Simulation summary

Within PBEsol, the band of the rock of NH2 bonded to Si (mixed with the motion of the slab's own bonds; Si-N stretch of NH2 bonded to Si; 4 modes per cell) at the reacting site after the step N-H* + HfCl4 → N-HfCl3* + HCl on α-cristobalite SiO2(101) at a coverage of 4.9 NH2 nm⁻² (1.6 nm² per periodic cell) (remark: not checked against measurements; one of several forms of this termination; the product may have lower forms) is found to have an infrared intensity (per cell, field normal to the surface) of 68 km/mol.
Within ωB97M-V/C-PCM//B3LYP-D4, the aqueous cleavage of the Si-O bond of Si(CH3)2-O in the ring Si(CH3)2O(SiH2O)3 (a cluster model of a low-k organosilicate) by water (helped by H3PO4) (3 further explicit waters, etchant at 1 mol/L, direct path with no adduct) (remark: this method missed its lab check) is found to have a Gibbs energy barrier at 25 °C (largest rise from the reactants or any minimum reached first) of 112.3 kJ/mol and a log10 of the Eyring rate per bond in s⁻¹ (25 °C, 1 mol/L of etchant) of -6.9.
an O vacancy near the interface of SiO2 on the polar faces of Al0.25Ga0.75N (4.1 Å into the amorphous SiO2 from interface 2, the N face, (000-1), of Al0.25Ga0.75N against SiO2, at a site bonded to 2 Si, Fermi level at the VBM of Al0.25Ga0.75N, against O2 molecules) was studied in HSE06 (remark: one site in one model; not checked against measurements), where its formation energy (charge +2) equals 2.67 eV, its formation energy (charge +1) equals 3.89 eV and its formation energy (charge 0) equals 4.92 eV.
Within rev-vdW-DF2, the reaction TaH2(NH2)Cp2* → TaH(NH2)Cp2* + H* on N-terminated ε-TaN(10-11) (remark: this method missed its lab check; an H atom lies under the surface at this top, so a lower path may exist) is found to have an activation barrier from the adsorbed reactant of 0.73 eV.
Within r2SCAN, one extra Nb atom in dinickel silicide (space group Pnma) (in a Ni site, the original Ni pushed off it) is found to have a Bader charge of Nb of 1.19 e, a magnetic moment of Nb of 0 μB, a relaxation volume of 27.3 Å³, a shortest Nb-Si distance of 2.52 Å and a shortest Nb-Ni distance of 2.65 Å.
Within rev-vdW-DF2, Re/1T-HfS2 monolayer (single adatom) (remark: the same calculation in r2SCAN+rVV10 missed its lab check on barriers) is found to have a hopping diffusion barrier in the easiest direction of 0.708 eV.
Within r2SCAN+rVV10, I-adsorbed ZrN(100) (θ = 2.4 I/nm², initially adsorbate-free surface) (0.84 nm² slab cell) is found to have a mean Bader charge before the modification (surface Zr bonded to 1 I of the added atoms) of 1.99 e, a mean Bader charge after the modification (surface Zr bonded to 1 I of the added atoms) of 2.08 e, a mean length of the intact back bonds to N before the modification (surface Zr bonded to 1 I of the added atoms) of 2.268 Å and a mean length of the intact back bonds to N after the modification (surface Zr bonded to 1 I of the added atoms) of 2.294 Å.
C2/m β-Ga2O3 with 8.33% W-for-Ga substitution (3.2×10²¹ dopants per cm³) (periodically repeated neutral dopants, site with 6 O neighbors and point symmetry m, r2SCAN lattice constants of the pristine host, no SOC) was studied in LAK on r2SCAN geometries (remark: not checked against measurements), where its calculated mean energy of the second-lowest majority-spin impurity band in the gap (above the valence band edge) equals 3.49 eV, its calculated bottom of the second-lowest majority-spin impurity band in the gap (above the valence band edge) equals 3.40 eV, its calculated top of the second-lowest majority-spin impurity band in the gap (above the valence band edge) equals 3.57 eV, its filling of the second-lowest majority-spin impurity band in the gap equals 100 %, its share on W of the second-lowest majority-spin impurity band in the gap equals 78 % and its share on W's neighbors of the second-lowest majority-spin impurity band in the gap equals 13 %.
the reaction Cu(P(CH3)3)(acac)* → Cu(CH3C(O)CHC(CH2)O)(P(CH3)3)* + H* on Al/Cu-terminated θ-CuAl2(101) (acac: acetylacetonate) was studied in rev-vdW-DF2 (remark: this method puts whole depositions too far uphill), where its reaction energy (each species adsorbed separately) equals -0.18 eV.
the reaction CO* → C* + O* on Si-terminated TaSi2(10-12) precovered with 15.7 Si per nm² (1.53 nm² cell) was studied in harmonic transition-state theory on rev-vdW-DF2 (remark: this method missed its lab check on clean surfaces' barriers; the layer has a lower arrangement that the search missed; the saddle has no imaginary mode on a rigid slab; the surface itself rearranges; the layer is metastable), where its log10 of the reaction probability per collision from the gas (300 °C) equals -1.7.
One Ne atom in glassy La2Si2O7 (at the bottleneck of one simulation cell, centered 1.87 Å from the nearest atom of the unperturbed glass, shortest guest–host contact Ne···O 2.37 Å) was studied in rev-vdW-DF2 on r2SCAN+rVV10 geometries (remark: not checked against measurements; a learned potential made the glass; bonds of the glass change; the gas only turns or shifts at the saddle; the top is approximate, as no saddle converged), where its barrier to permeation (highest point of the easiest path through the glass, relative to the free gas) equals 1.53 eV.
Within HSE06 ΔSCF, an O atom (bonded to 2 Al at 1.73 to 1.83 Å and 1 Hf at 2.15 Å; 0.6 Å into the amorphous Al2O3 from the interface) in a stack of orthorhombic HfO2(100) on amorphous Al2O3 (remark: atoms' shifts narrowly missed their lab check; one small model of the interface) is found to have a core-level O 1s binding-energy shift (relative to the mean line inside the amorphous Al2O3) of -0.67 eV.